Computed values

formula  case  theory  remark  CBM effective mass [mₑ]
GeBi₂Te₄  2D sheet, under an in-plane biaxial strain of +1%  PBE  doubtful: the gap is so narrow that the bands may be inverted  0.09